crystal  space group  case  functional  calculated band gap [eV]
lanthanum bismuth gallium oxide LaBiGa₂O₆  P4/mmm, tetragonal  at p = 6 GPa  HSE06@PBE  4.07